First-principles data

aluminum sulfide AlS in R3m, no. 160 by r2SCAN -> high-frequency dielectric constant 5.08, frequency of the softest optical mode at the Brillouin-zone center 90 cm-1, highest phonon frequency at Γ with the non-analytical term correction 500 cm-1, average frequency of the IR-active modes 378 cm-1
Zr3Sn7O20 in Cmmm by r2SCAN -> high-frequency dielectric constant 4.24, frequency of the softest optical mode at the Brillouin-zone center 69 cm-1, highest phonon frequency at Γ with the non-analytical term correction 764 cm-1, average frequency of the IR-active modes 259 cm-1
AlGeO3 in P-31m, no. 162 by r2SCANh -> high-frequency dielectric constant 3.20, frequency of the softest optical mode at the Brillouin-zone center 205 cm-1, highest phonon frequency at Γ with the non-analytical term correction 871 cm-1
CsAsF4 in P21, no. 4 by PBE0 -> high-frequency dielectric constant 2.04, frequency of the softest optical mode at the Brillouin-zone center 26 cm-1, highest phonon frequency at Γ with the non-analytical term correction 667 cm-1
titanium vanadium oxide Ti2V4O9 in P-3c1, no. 165 by HSE06, on the structure from r2SCAN+U -> high-frequency dielectric constant 9.17
strontium zirconium oxide Sr4Zr3O10 in Fmm2, no. 42 by r2SCAN -> high-frequency dielectric constant 4.04, frequency of the softest optical mode at the Brillouin-zone center -25 cm-1, highest phonon frequency at Γ with the non-analytical term correction 756 cm-1
GaCuGeS4 in I-4, no. 82 by r2SCAN -> high-frequency dielectric constant 7.05, frequency of the softest optical mode at the Brillouin-zone center 98 cm-1, highest phonon frequency at Γ with the non-analytical term correction 406 cm-1, max. principal static dielectric constant ε_s 10.3
LaPaTe4 in R-3m by r2SCANh -> high-frequency dielectric constant 11.68, frequency of the softest optical mode at the Brillouin-zone center 45 cm-1, highest phonon frequency at Γ with the non-analytical term correction 171 cm-1
zirconium tin oxide ZrSnO4 in P2/c, no. 13 by r2SCAN -> high-frequency dielectric constant 4.38, frequency of the softest optical mode at the Brillouin-zone center 134 cm-1, highest phonon frequency at Γ with the non-analytical term correction 754 cm-1, average frequency of the IR-active modes 254 cm-1
Ce3GeO8 in I-42m by r2SCAN -> high-frequency dielectric constant 6.42, frequency of the softest optical mode at the Brillouin-zone center 96 cm-1, highest phonon frequency at Γ with the non-analytical term correction 697 cm-1, average frequency of the IR-active modes 191 cm-1
yttrium zirconium oxide Y2ZrO5 in Pnma, no. 62 by r2SCAN -> high-frequency dielectric constant 4.67, frequency of the softest optical mode at the Brillouin-zone center 76 cm-1, highest phonon frequency at Γ with the non-analytical term correction 674 cm-1
α-Al2SrO4 by r2SCAN0 -> high-frequency dielectric constant 2.60, frequency of the softest optical mode at the Brillouin-zone center 72 cm-1, highest phonon frequency at Γ with the non-analytical term correction 964 cm-1
In3CdAsTe4 in P1, no. 1 by r2SCAN -> high-frequency dielectric constant 9.09, frequency of the softest optical mode at the Brillouin-zone center 50 cm-1, highest phonon frequency at Γ with the non-analytical term correction 221 cm-1, max. principal static dielectric constant ε_s 12.5
Mo3Sb2O12 in P21/c, no. 14 by HSE06 -> high-frequency dielectric constant 3.94, frequency of the softest optical mode at the Brillouin-zone center 29 cm-1, highest phonon frequency at Γ with the non-analytical term correction 1038 cm-1
calcium scandium oxide CaSc2O4 in Pnma, no. 62 by r2SCAN -> high-frequency dielectric constant 4.21, frequency of the softest optical mode at the Brillouin-zone center 106 cm-1, highest phonon frequency at Γ with the non-analytical term correction 717 cm-1
K2NiF4-type Ca2SiO4 by r2SCAN0 -> high-frequency dielectric constant 3.23, frequency of the softest optical mode at the Brillouin-zone center 210 cm-1, highest phonon frequency at Γ with the non-analytical term correction 868 cm-1
calcium zinc oxide CaZn7O8 in P3m1, no. 156 by r2SCAN -> high-frequency dielectric constant 4.16, frequency of the softest optical mode at the Brillouin-zone center 84 cm-1, highest phonon frequency at Γ with the non-analytical term correction 586 cm-1, average frequency of the IR-active modes 378 cm-1
kesterite ZnAg2GeS4 by r2SCAN -> high-frequency dielectric constant 6.48, frequency of the softest optical mode at the Brillouin-zone center 31 cm-1, highest phonon frequency at Γ with the non-analytical term correction 394 cm-1, max. principal static dielectric constant ε_s 9.3
magnesium zirconium oxide MgZr2O5 in Cmcm, no. 63 by r2SCAN -> high-frequency dielectric constant 3.72, lowest optical phonon frequency 83 cm-1, highest phonon frequency at Γ with the non-analytical term correction 807 cm-1, maximum refractive index n over all polarization directions 1.97, largest principal component of the Born dynamical charge on zirconium 5.48 e
K2HgSnSe4 in I-42m by HSEsol -> high-frequency dielectric constant 5.70, frequency of the softest optical mode at the Brillouin-zone center 40 cm-1, highest phonon frequency at Γ with the non-analytical term correction 261 cm-1
indium iodide InI7 in P-1, no. 2 by r2SCAN -> high-frequency dielectric constant 6.62
potassium lithium tantalum oxide KLi6TaO6 in R-3m, no. 166 by HSE06 -> high-frequency dielectric constant 3.09, frequency of the softest optical mode at the Brillouin-zone center 100 cm-1, highest phonon frequency at Γ with the non-analytical term correction 749 cm-1
lithium niobium oxide Li7NbO6 in R3, no. 146 by r2SCANh -> high-frequency dielectric constant 3.28, frequency of the softest optical mode at the Brillouin-zone center 189 cm-1, highest phonon frequency at Γ with the non-analytical term correction 811 cm-1
chalcopyrite AlAgSe2 by HSEsol -> high-frequency dielectric constant 5.98, frequency of the softest optical mode at the Brillouin-zone center 31 cm-1, highest phonon frequency at Γ with the non-analytical term correction 398 cm-1